First-principles data

cubic ordered Mg$_{0.125}$Zn$_{0.875}$Se (F-43m, #216), hydrogen on the selenium site, an ordered alloy, on the 16e site with 3 Zn + 1 Mg neighbours at a mean 2.47 Å by HSE06 hybrid DFT -> shortest H–Zn bond length, q = +1 1.73 Å, magnitude of the H displacement from its lattice site for defect charge +1 0.72 Å, shortest H–Zn bond length, q = -1 1.62 Å, magnitude of the H displacement from its lattice site for defect charge -1 1.30 Å